FeAlGe [P42/mmc], substitutional Co on the Fe site, on 1 of 8 sublattice sites | DFT (PBEsol) | DOS near EF (about ±0.4 eV): 0.668 states/eV per atom
RuCuAl4 [P4/mmm] | DFT (r2SCAN) | cell length a: 4.113 angstrom | unit-cell parameter c: 5.777 angstrom
LaYGeSe [R3m], neutral Se vacancy, 28 atoms per supercell | DFT (r2SCAN) | mean radial displacement of the defect's first coordination shell (positive outward): 0.071 angstrom | maximum host-atom displacement: 0.098 angstrom
Ag4AlGa3Te8 [Cm] | hybrid DFT (HSE06) (remark: doubtful: it includes the strain energy of another functional's geometry) | formation energy: -0.35 eV per atom
YCd2BiO6 [R3], neutral H interstitial defect, 30 atoms per supercell | DFT (r2SCAN) | net spin magnetization integrated over the cell: 0.960 μB | maximum atom-resolved spin moment: 0.189 μB
MnO2 [Fd-3m] | DFT (r2SCAN) (remark: not the ground state) | cell length a: 8.033 angstrom [observed: a = 8.03 Å (λ, powder, X-ray diffraction)]
TaPt8 [I4/mmm] | EAM (force field) | c44: 67.46 GPa | Hill-averaged Poisson ratio: 0.413 | longitudinal wave velocity of the polycrystalline aggregate: 3.838 km s⁻¹ | transverse elastic wave velocity in the polycrystal: 1.479 km s⁻¹ | θD^el: 200.9 K
SrRhNiGa2 [I-4m2] | vdW-DF3-opt2 | calculated energy gap: 0.00 eV
CoAl3 [Cmcm], neutral Al vacancy (12-fold site), Co-rich environment, 24 atoms per supercell | DFT (r2SCAN) (remark: doubtful: the cells may be in different spin or electronic states, so their differences needn't come from the stated change) | formation energy E_f: 1.35 eV
Ga2Al3As4Sb [Imm2] | PET-MAD-S 1.6 (machine-learned potential) | B0: 64 GPa
Sc4GeS3, (100) film, about 8 Å thick, with In for the outermost Sc | HSE12 | calculated energy gap: 0.00 eV
Y5SnSe4 [I4/m], substitutional Te on the Se site, on 1 of 12 sublattice sites | DFT (PBEsol) | substitution energy: 0.99 eV
BaCaZn2Ge2 [P-3m1], neutral Ca-on-Ba antisite, 24-atom cell | DFT-LDA | DOS near EF (about ±0.4 eV): 0.258 states/eV per atom
YNi4GaAl2(10-10) surface [R-3m], 5.8 Å thick film | HSEsol | calculated energy gap: 0.00 eV
La10Co2InSn [I4/mmm] | SevenNet-l3i5 (machine-learned potential) (remark: doubtful: the cell and its end members may not have kept one structure) | mixing energy relative to La5CoSn and La5CoIn in the P4/mmm structure: 0.552 meV per atom
Ca2RuSi2(010) surface [C2/m], 4.3 Å thick film | r2SCAN+rVV10 | workfunction: 2.49 eV